Calculated properties

Formula, Symmetry, System, Functional, Computed band-gap energy [eV], lab value
1T-HfSe2, P-3m1, "sheet, 3 layers", HSE06@PBE, 1.16, "bulk HfSe2 (CdI2 type, P-3m1): band gap 1.13 eV (indirect, optical absorption)"